crystal & symmetry & system & method & remark & result \\
\hline
amorphous InGaZnO₄ generated with a cooling rate of 270 K/ps & - & O vacancy (charge +1; the missing O was bonded to 2 In and 1 Ga; nearest metals Ga at 2.0 Å, In at 2.3 Å, In at 2.6 Å, Zn at 2.8 Å and In at 3.1 Å) & r²SCAN & not checked against measurements; a learned potential made the glass; this form is never the stable one in HSE06 & standard deviation of the whole ESR pattern from In, Ga and H hyperfine splittings 109.6 mT; standard deviation of the whole ESR pattern from In, Ga and H hyperfine splittings (without the nucleus that adds most) 45.3 mT; participation ratio of the spin (as a share of a cell of about 170 atoms) 0.087 \\
hydrogenated amorphous silicon nitride (SiN:H) with 20% H (modelled as Si44N62H26) & - & one H2 molecule, at one cell's lowest site, centred 2.2 Å from the nearest atom of the undisturbed glass, closest contact H to H 2.15 Å & rev-vdW-DF2 on r2SCAN+rVV10 geometries & not checked against measurements; the glass is a bond-switching model & solution energy (from the free gas, negative if bound) 0.04 eV \\
amorphous In-Ga-Zn-O (In:Ga:Zn = 3:1:1) & - & O atom (bonded to 4 In; 3.17 Å from the defect) at an O vacancy (charge 0; the missing O was bonded to 2 In, 1 Ga and 1 Zn; nearest metals In at 1.4 Å, Ga at 1.7 Å, Zn at 2.5 Å, In at 2.5 Å and In at 3.7 Å) & LAK on r2SCAN geometries & such values missed their lab check; a learned potential made the glass & quadrupole coupling C_Q of ¹⁷O 4.84 MHz \\
the gas-phase dissociative electron attachment e⁻ + SiHMeCl2 → SiHMeCl + Cl⁻ & - & - & PBE0-D3(BJ)//ωB97X-D3(BJ) & not checked against measurements & thermochemical threshold energy at 0 K 1.21 eV \\
O vacancy holding one H in amorphous In-Zn oxide (In:Zn = 1:5) & - & charge state +1, H bonded to Zn (1.82 Å) and In (2.04 Å), closest O 2.69 Å away from H & r²SCAN & a learned potential made the glass; this method's wavenumbers just missed their lab check & highest harmonic wavenumber of H 1044 cm-1; Bader charge of H -0.50 e \\
free pair of neutral carbon and fluorine atoms & - & lowest-energy spin-unrestricted solution found & scalar-relativistic ωB97M-V & unlike r2SCAN's & net number of unpaired spins (0.05 Å apart) 1; net number of unpaired spins (0.15 Å apart) 1 \\
wurtzite AlN with 4.17% Sc on the cation sublattice & - & 0 GPa, Al₄₆Sc₂N₄₈ quasirandom supercell, single configuration & HSE06 on r2SCAN+rVV10 geometries & this method missed its lab check & calculated band gap (counting any defect levels) 5.57 eV \\
corundum (alumina) & - & Mg–F defect pair (MgAl–FO), lowest-energy configuration for each charge state & HSE & not checked against measurements & change in formation energy at a hydrostatic volume change of -1.5% (charge 0) 116 meV; change in formation energy at a hydrostatic volume change of +1.5% (charge 0) -118 meV; change in formation energy at -2% biaxial strain in the (001) plane (charge 0) 238 meV; change in formation energy at +2% biaxial strain in the (001) plane (charge 0) -262 meV; change in formation energy at -1% strain under uniaxial stress along [100] in the most favourable orientation (charge 0) 20 meV; change in formation energy at +1% strain under uniaxial stress along [100] in the most favourable orientation (charge 0) -70 meV \\
(101) surface of α-cristobalite SiO₂ with 4.9 Q³ silanols per nm² & - & reaction O-H* + SiMeCl3 → O-SiMeCl2* + HCl (first ligand exchange), 1.63 nm² supercell & transition-state theory on r2SCAN+rVV10 & this method missed its lab check on barriers & log10 of the rate of crossing the barrier in s⁻¹ (from the gas at 1 Torr, per free site, 100 °C) -5.3; log10 of the rate of crossing the barrier in s⁻¹ (from the gas at 1 Torr, per free site, 200 °C) -4.1; log10 of the rate of crossing the barrier in s⁻¹ (from the gas at 1 Torr, per free site, 300 °C) -3.3; log10 of the rate of crossing the barrier in s⁻¹ (from the gas at 1 Torr, per free site, 400 °C) -2.8; log10 of the rate constant of crossing the barrier in s⁻¹ (from the adsorbed state, 100 °C) 0.2; log10 of the rate constant of crossing the barrier in s⁻¹ (from the adsorbed state, 200 °C) 2.5 \\
Ge–H bond-breaking reaction between HF and the GeH₂(GeH₃)–H cluster model of Ge in water & - & extra explicit H2O: 3, etchant: 1 mol/L, pathway: direct, no adduct & r2SCAN-D4/SMD//B3LYP-D4 & this method missed its lab check & Gibbs energy of the reactant complex relative to the separated reactants (25 °C) 28.9 kJ/mol; Gibbs energy of the transition state relative to the separated reactants (Ge-F forms, Ge-H breaks and 4 H transfers, 25 °C) 128.8 kJ/mol; Gibbs energy of the product complex relative to the separated reactants (25 °C) 18.6 kJ/mol \\
O_i defect in amorphous In-Ga-Zn oxide, cation ratio In:Ga:Zn = 2:1:1 & - & at a site where it rests at charge 0 as a peroxide ion, with O bonded to Zn at 2.06 Å, In at 2.18 Å, In at 2.40 Å, and O bonded to In at 2.16 Å, In at 2.19 Å, Zn at 2.28 Å & r²SCAN & a learned potential made the glass; not checked against measurements, and a related check on crystals missed; the RPA puts such levels lower in energy; one site in one model & transition level below conduction band (0/-2) 0.70 eV \\
Au_2 cluster on monolayer WS₂ & - & best structure from the search, no reaction with the substrate & GGA-PBEsol & the same calculation in r2SCAN+rVV10 missed its lab check & binding energy per atom against isolated adatoms (positive if bound) 1.08 eV; energy to detach one atom as an isolated adatom 2.17 eV; energy per atom relative to the bulk metal 1.74 eV; binding energy per atom against free atoms (positive if bound) 1.99 eV \\
gaseous InMe2(SMe) & - & name: (methanethiolato)dimethylindium & r2SCAN-D4//ωB97X-D3(BJ) & not checked against measurements & vertical ionization energy 8.43 eV; adiabatic ionization energy 7.90 eV; adiabatic electron affinity 0.65 eV; anion vertical detachment energy 1.40 eV \\
vacancy of S in free-standing monolayer PdS2 (pentagonal) & - & - & r2SCAN+rVV10 + SOC & such values missed their lab check & transition level above valence band (-1/-2) 2.15 eV; transition level below conduction band (-1/-2) -0.73 eV; transition level relative to the vacuum level (-1/-2) -3.60 eV \\
monoclinic HfO2 & P21/c & vacancy of O next to a vacancy of O, charge 0, on the O site with 4 Hf at 2.14 to 2.25 Å, atom: Hf with 5 O at 2.04 to 2.21 Å, 2.2 Å from the defect & PBEsol ΔSCF on r2SCAN geometries & such values missed their lab check, which had only other elements; the frozen core may make Hf's shifts 10 to 20% too large & core-level Hf 4f binding-energy shift (relative to the perfect crystal) -0.87 eV \\
clean Si(001)-(2×1) surface with rebonded SB step edges & - & reaction SiHCl3(g) → SiCl3* + H* (dissociative adsorption) at two neighbouring rebonded atoms at a step's foot (bare Si and bare Si), 4.73 nm² surface cell & r2SCAN+rVV10 & a structure isn't fully relaxed; the steps were kept buckled, though a level form with spins is lower in some methods & length of the new Si-Si bond in the product 2.32 Å; length of the new H-Si bond in the product 1.49 Å \\
Co(CO)₃(NO) adsorbed on the clean anatase TiO₂(101) surface & - & intact molecule, surface coverage 0.86 nm^-2 & ωB97M-V//r2SCAN+rVV10 & not checked against measurements & adsorption energy (negative if bound) -0.74 eV \\
Bi⁺ + I dissociation channel of isolated BiI⁺ & - & - & ωB97M-V//ωB97X-D3(BJ) & not checked against measurements; an atom's spin-orbit lowering may be too small & dissociation energy at 0 K 1.44 eV \\
an isolated pair of neutral Mn and Pt atoms & - & lowest electronic state found, classical scattering by the repulsive part of the potential, by centre-of-mass energy & scalar-relativistic ωB97M-V & not checked against measurements & momentum-transfer cross section (at 100 eV) 4.17 Å²; momentum-transfer cross section (at 300 eV) 2.71 Å²; momentum-transfer cross section (at 1000 eV) 1.57 Å²; momentum-transfer cross section (at 3000 eV) 0.873 Å² \\
interstitial hydrogen near the interface of a HfO₂/SiO₂ stack on Si₀.₇₅Ge₀.₂₅(001) strained to the Si lattice & - & 1.6 Å into the amorphous SiO2 from interface 1, the upper (001) face of Si0.75Ge0.25 against SiO2, bonded to 1 O at charge +1, bonded to 1 Si at charge -1 & HSE & one site in one model & net spin moment (charge state 0) 1 μB; intrinsic atomic orbital (IAO) charge of the H atom (charge state 0) 0.01 e; largest Hirshfeld spin of one atom, on H (charge state 0) 0.74 μB \\
Pd-Tl compound Pd₁₃Tl₉ & P3̄m1 & DFT-r2SCAN optimised crystal structure & r2SCAN + Boltzmann transport with a constant relaxation time & this method missed its lab check on Hall coefficients for a constant mean free path; a component's sign depends on the scattering that is assumed & ordinary weak-field Hall coefficient at 295 K (negative if electron-like) (field along a) -5.59 ×10⁻¹⁰ m³/C; ordinary weak-field Hall coefficient at 295 K (negative if electron-like) (field along c) -0.808 ×10⁻¹⁰ m³/C; ordinary weak-field Hall coefficient at 295 K (negative if electron-like) (averaged over directions) -4.00 ×10⁻¹⁰ m³/C \\
freestanding (100)-oriented ZrO₂ thin film 6 cation layers thick, cut from the ferroelectric orthorhombic Pca2_1 phase & - & polar axis c, 1×2 cell, bare, doped with 1 Al for Zr and 1 interstitial H per 51 Å² cell, dopants in the middle layers & r2SCAN+rVV10 & not checked against measurements; the doped film is only metastable & solution energy (taking up corundum and H2O and giving off monoclinic ZrO2) 0.535 eV per Al; magnitude of the change on doping in the vacuum-level step 0.07 eV \\
product complex of the gas-phase silylation Al(N(CH3)2)3 + SiH4 → Al(N(CH3)2)2(SiH3) + HN(CH3)2 & - & multiplicity: singlet & ωB97X-D3(BJ) & - & H-N distance (bond that the reaction forms) 1.02 Å; H-N Mayer bond order (bond that the reaction forms) 0.94 \\
amorphous In-Ga-Zn oxide (In:Ga:Zn = 3:1:2) & - & O atom (bonded to 2 In and 1 Zn at 1.92 to 2.11 Å), defect-free, quenched sample 6 & r2SCAN with semicore states & such values missed their lab check; a learned potential made the glass & quadrupole coupling C_Q of ¹⁷O 5.27 MHz \\